## sublimation 1/8 Li8(OtBu)8(s) → LiC4H9O(g), molecular solid crystallizing in I-4, primitive cell containing 1 formula unit
r2SCAN-D4//rev-vdW-DF2 results
remark: the same calculation in rev-vdW-DF2 missed its lab check on differences between like compounds; the crystal's structure is less sure, from a coarse mesh
static sublimation energy (no vibrations): 218.1 kJ/mol
sublimation enthalpy at 298 K: 213.2 kJ/mol

## solid Cu(C9H27Si4)(C5H8N2) (C9H27Si4 has SMILES C[Si](C)(C)[Si-]([Si](C)(C)C)[Si](C)(C)C, C5H8N2 has SMILES Cn1[c-][n+](C)cc1), molecular crystal, space group C2/c, 4 formula units per primitive cell
rev-vdW-DF2 results
remark: this method missed its lab check on differences between like compounds; this functional's sublimation energies depend on the pseudopotentials
static sublimation energy (no vibrations): 142.9 kJ/mol
sublimation enthalpy at 298 K (estimated as the static energy minus 2RT): 137.9 kJ/mol
energy to separate the crystal into unrelaxed molecules: 152.6 kJ/mol
energy change of a free molecule on relaxing from its shape in the crystal: -9.7 kJ/mol

## solid Ti(C12H20N)(C7H7) (C12H20N has SMILES CC(C)(C)c1ccc(C(C)(C)C)[n-]1, C7H7 has SMILES C1=CC=C[CH-]C=C1), P21/c molecular solid, 4 f.u. in each primitive cell, hypothetical packing borrowed from the analogous zirconium compound
rev-vdW-DF2 results
remark: this method missed its lab check on differences between like compounds; this functional's sublimation energies depend on the pseudopotentials
static sublimation energy (no vibrations): 119.9 kJ/mol
sublimation enthalpy at 298 K (estimated as the static energy minus 2RT): 115.0 kJ/mol
energy to separate the crystal into unrelaxed molecules: 121.4 kJ/mol
energy change of a free molecule on relaxing from its shape in the crystal: -1.4 kJ/mol

## sublimation 1/2 Al2(C12H27O4Si)2(Me)4(s) → AlC14H33O4Si(g) (C12H27O4Si has SMILES CC(C)(C)O[Si]([O-])(OC(C)(C)C)OC(C)(C)C), molecular crystal, space group Pnn2, 2 formula units per primitive cell
PBE0-D4//rev-vdW-DF2 results
remark: the same calculation in rev-vdW-DF2 missed its lab check on differences between like compounds
static sublimation energy (no vibrations): 153.3 kJ/mol
sublimation enthalpy at 298 K (estimated as the static energy minus 2RT): 148.4 kJ/mol